Simulation summary

## CuPd3 (Pm-3m)
PBE results
mixing enthalpy (reference states: Pd and Cu, both in space group Fm3̄m): -65.32 meV per atom
Poisson's ratio νH in the Hill approximation: 0.356
longitudinal acoustic velocity (polycrystalline average): 4.636 km s⁻¹
transverse sound velocity vt of the polycrystalline aggregate: 2.193 km s⁻¹
θD from elastic constants: 300.8 K

## L10 PdCu (P4/mmm, no. 123)
WC results
remark: doubtful: it includes the strain energy of another functional's geometry
mixing enthalpy (reference states: Pd and Cu, both in space group Fm3̄m): -104.4 meV per atom